Calculated properties

When CuIn (P6/mmm) is calculated with optB86b-vdW, the density of states within about 0.2 eV of the Fermi energy is 0.344 states/eV per atom.
We ran WC on Nb4TiMo3 (P4/mmm) and found that its density of states within about 0.2 eV of the Fermi energy is 1.042 states/eV per atom.
We ran GGA-PBEsol on BaPdLiIn (R3m) and found that its density of states within about 0.2 eV of the Fermi energy is 0.812 states/eV per atom and its ⟨vF⟩ is 3.734 10⁵ m/s.
When Hf2TiMnAl3 (P6mm) is calculated with GGA-PBEsol, the density of states within about 0.2 eV of the Fermi energy is 0.753 states/eV per atom, the spin polarization near the Fermi level is 31.29 % and the largest local spin magnetic moment μ_spin is 1.583 μ_B.